crystal & space group & case & theory & remark & result \\
\hline
Ba2RuFeO6 & Fm-3m & - & HSE & not the ground state & largest single-site spin moment (m$_{max}$) 4.168 μ_B \\
trigonal VMoC & P3m1 & - & LDA & - & DOS within ~0.4 eV of E$_{F}$ 0.501 states/eV per atom \\
tetragonal Tl$_{2}$MnSiSe$_{4}$ & I$\bar{4}$2m & neutral Tl on the Si site, vs. pure elements, 32 atoms/cell & GGA-PBEsol & not the ground state & energy of formation 1.49 eV \\
cubic Laves phase NbCo$_{2}$ & - & Lu substituting for Nb, 1/8 substitution & r²SCAN & doubtful: the cells may be in different spin or electronic states, so their differences needn't come from the stated change & length of lattice vector a 6.811 angstrom; mean distance between the dopant and its 16 nearest neighbours 2.892 angstrom; change in cell volume per atom 6.287 % \\
monoclinic Mg$_{2}$Hg$_{2}$ZnS$_{5}$ & Cm & neutral Hg on the S site (next to 1 Hg and 3 Mg), vs. pure elements, 30 atoms/cell & HSE & doubtful: two programs disagree under PBEsol & energy of formation 4.04 eV \\
monoclinic Hf$_{2}$TiSe$_{4}$Te$_{2}$ & C2/m & Y substituting for Hf, 1/6 substitution & r²SCAN+D3(BJ) & - & length of lattice vector a 14.70 angstrom; length of lattice vector b 3.763 angstrom; cell parameter along the c axis 9.035 angstrom; mean distance between the dopant and its 6 nearest neighbours 2.893 angstrom; change in cell volume per atom 1.370 % \\
rhombohedral barium disilicide & R$\bar{3}$m & Ga substituting for Si (site 2 of 2), 1/16 substitution & GGA-PBEsol & - & DOS within ~0.4 eV of E$_{F}$ 0.406 states/eV per atom \\
KAsF6 & C2/m & (001) surface, 4.2 Å film & LDA & - & theoretical E$_{gap}$ 5.88 eV \\
delta-Pd$_{2}$Al$_{3}$ & P$\bar{3}$m1 & Si substituting for Pd, 1/18 substitution & GGA-PBEsol & - & DOS within ~0.4 eV of E$_{F}$ 0.221 states/eV per atom \\
Cs2RbI3 & Immm & - & GGA-PBEsol & - & bulk elastic modulus 10 GPa \\
Cd2SeTe & P-4m2 & neutral Cd interstitial, 32-atom cell & GGA-PBEsol & - & theoretical largest eigenvalue gap in the neighborhood of the Fermi level 0.227 eV; theoretical ε(lowest unoccupied) − ε(highest occupied) 0.000 eV \\
tetragonal Mo$_{2}$RhNi & I4/mmm & - & LDA & - & Debye temperature (elastic) 475.8 K \\
BaAu2Ga2 & I4/mmm & - & r²SCAN & - & DOS within ~0.2 eV of E$_{F}$ 0.532 states/eV per atom \\
Ge2SSe & - & neutral Ge-on-Se antisite in a sheet, 32-atom cell & GGA-PBEsol & - & z$_{max}$ − z$_{min}$ of the atomic positions 3.207 angstrom; mean outward displacement of first-shell atoms from the defect site -0.090 angstrom; greatest distance moved by any host atom 0.290 angstrom \\
monoclinic MoRuGe$_{4}$(100) surface & P2$_{1}$/m & thickness t = 18.9 Å & LDA & - & DOS within ~0.2 eV of E$_{F}$ 0.422 states/eV per atom \\
16H polytype of cadmium(II) iodide & P6$_{3}$mc & freestanding sheet, layer number N = 1 & HSE06+D3 & - & ionization energy 7.01 eV \\